## Zr2Ti3VC6 (P4/mmm), Hf substituting for Zr, 1 in 8
PET-OMat-S (machine-learned potential) results
substitution energy: -0.33 eV

## Sc₂CF₂ (R3̄m), ultrathin sheet, 1 layer
rev-vdW-DF2 results
E_vac − E_CBM: 4.16 eV

## GeGa₂Te₄ (I4̄)
PBEsol results
mass density: 5.315 g cm⁻³
⟨dNN⟩: 2.670 Å
cell length a: 6.312 Å
length of lattice vector c: 11.33 Å
average nearest-neighbor distance around Ga (CN = 4): 2.639 Å

## Ti₄CuNiAl₆ (P3̄m1)
PBEsol results
mass density: 4.472 g cm⁻³
⟨dNN⟩: 2.563 Å
cell length a: 5.114 Å
length of lattice vector c: 7.798 Å
average nearest-neighbor distance around Ni (CN = 6): 2.431 Å
average nearest-neighbor distance around Cu (CN = 6): 2.482 Å

## ScInAl (P6̄m2)
HSE06 results
computed energy gap: 0.00 eV

## AgMnBr₃ (C2/m)
rev-vdW-DF2 results
largest on-site spin moment: 4.361 Bohr magnetons

## Cd₃Hg₂Se₂Te₃ (Cm), neutral V_Se defect (next to 1 Cd and 3 Hg), 30-atom cell
r²SCAN results
mean outward relaxation of the nearest neighbours around the defect: -0.130 Å
maximum displacement of a host atom from its unrelaxed position: 2.127 Å

## V₃PO₇ (R3m), (112̄0) facet, 4.0 Å film
r²SCAN results
E_vac − E_CBM: 3.53 eV

## Hf₂ZrAuN (P4/mmm)
PBEsol results
K0: 183 GPa

## Sn3Ge2 (F222)
r²SCAN results
DOS near EF (about ±0.4 eV): 0.063 states/eV per atom

## PdAl₅ (I4/mcm), Sn_Al defect (9-fold site), 1 in 40
PET-MAD-S 1.6 (machine-learned potential) results
substitution energy: 0.69 eV

## Pb₃SSe₂ (P3̄m1), (112̄0) facet, 8.5 Å film
MACE-MPA-0 (machine-learned potential) results
surface formation energy: 0.21 J m⁻²

## TaCo₆Ge₆ (P6/mmm)
PET-OMat-S (machine-learned potential) results
elastic constant C44: 79.34 GPa
Hill-averaged Poisson ratio: 0.274
aggregate compressional wave velocity VP: 5.625 km s⁻¹
shear sound speed (polycrystalline): 3.140 km s⁻¹
ΘD (elastic): 442.4 K

## CaSn₄Se₆ (Cmm2), (010) facet, 8.8 Å film
HSE06 results
computed energy gap: 0.00 eV

## B5N4As (Imm2), B-site Zn (next to 3 N), dopant: Zn, 10%
vdW-DF2 results
DOS near EF (about ±0.4 eV): 0.024 states/eV per atom

## BaTiH₄ (R3̄m), neutral V_Ba defect, 42-atom cell, from the pure elements
OFR2 results
remark: doubtful: it includes the strain energy of another functional's geometry
E_f: -2.72 eV

## Ag₂CdGeSTe₃ (Cm)
HSE06 results
cell length a: 8.632 Å
lattice constant b: 8.827 Å
length of lattice vector c: 7.536 Å
mass density: 5.679 g cm⁻³
⟨dNN⟩: 2.507 Å
average nearest-neighbor distance around Ag (CN = 4): 2.732 Å

## Fe₅Ni₆Ge (Immm)
r²SCAN results
computed energy gap: 0.00 eV

## Sr₃PdP₄ (Immm), Ba_Sr defect (8-fold site), 1 in 12
HSE06 results
remark: doubtful: it includes the strain energy of another functional's geometry
substitution energy: -0.04 eV

## InGaSe₂ (P3m1), neutral V_Se defect (site 4 of 4), 32-atom cell
r2SCAN+D3(BJ) results
mean outward relaxation of the nearest neighbours around the defect: -0.251 Å
maximum displacement of a host atom from its unrelaxed position: 0.260 Å

## Ta₂W₃CrN₆ (C2/m)
r²SCAN results
mass density: 14.45 g cm⁻³
⟨dNN⟩: 2.150 Å
cell length a: 14.76 Å
lattice constant b: 2.856 Å
length of lattice vector c: 5.721 Å
conventional unit cell angle β: 90.03 deg

## Fe₄ZnGa (C2/m), (110) facet, 7.0 Å film
r2SCAN+SOC results
surface formation energy: 1.42 J m⁻²

## palladium(II) oxide chloride (I4₁/amd), N_O defect, 25% N
PBEsol results
remark: doubtful
net spin magnetisation per cell: 0.253 Bohr magnetons
largest on-site spin moment: 0.029 Bohr magnetons

## MgCu2 (P63/mmc)
r²SCAN results
DOS near EF (about ±0.4 eV): 0.361 states/eV per atom